Calculated properties

Crystal	Symmetry	Case	Theory	Remark	H2O dissociation barrier relative to the adsorbed molecule at the r2SCAN level [eV]	Transition-state energy ETS for dissociative adsorption of H2O (r²SCAN) [eV]
In36GaBi35O	Cm	(001) surface	DFT-r2SCAN	on the first side of (001), O next to Ga, H to Ga and O	0.31	-0.18